Computed values

We ran r2SCAN meta-GGA on the (01-15) surface of Dy2Ir3Al [R-3m] and found that its surface energy is 1.9 J/m2.
When orthorhombic Sr2Ge [Pnma] is calculated with r2SCAN meta-GGA, the lattice thermal conductivity along c at 600 K by the Boltzmann equation in r2SCAN is 0.75 W/(m K).